DFT results

Compound  System  Theory  Remark  Mean static dielectric constant at fixed strain  Zero-frequency out-of-plane permittivity, strain-clamped, with long axis roughly 55° and twofold axis roughly 55° from the film normal and the normal in the obtuse monoclinic angle  Mean high-frequency relative permittivity  Lowest principal low-frequency permittivity at constant strain, electronic plus ionic  Middle principal static relative permittivity at fixed strain  Highest principal static relative permittivity at constant strain
monoclinic P21/c ZrO2 with 3.12% cation-site Be doping and 1.56% of O sites vacant for charge compensation  coherent with the (111) plane of the polar phase at +2% biaxial strain, in its own most stable orientation, one SQS supercell (Zr31BeO63)  r²SCAN  not checked against measurements  21.7  21.7  4.93  19.0  22.4  23.6